lanthanum tin lead oxide (La4SnPbO10) (P2/m) / DFT-LDA (remark: doubtful: it includes the strain energy of another functional's geometry) / formation enthalpy -3.0 eV/atom
Cd8SeSTe6 (Pm) / r2SCAN meta-GGA / formation enthalpy -0.6 eV/atom
MgSc3Ni2 intermetallic (P4/mmm) / DFT-LDA (remark: doubtful: it includes the strain energy of another functional's geometry) / formation enthalpy -0.3 eV/atom
Al2S2Se (C2/m) / rVV10 / formation enthalpy -1.1 eV/atom
barium hafnium selenide (Ba2HfSe4) (P21/m) / MACE-MPA-0 (machine-learned potential) / formation enthalpy -1.7 eV/atom
CsI2KO12Ti2 (C2) / DFT-LDA (remark: doubtful: it includes the strain energy of another functional's geometry) / formation enthalpy -1.8 eV/atom
HfO7Si2Sn (C2) / GGA-PBEsol / formation enthalpy -2.7 eV/atom
cadmium tin selenide (CdSn3Se4) (P4/mmm) / GGA-PBEsol / formation enthalpy -0.4 eV/atom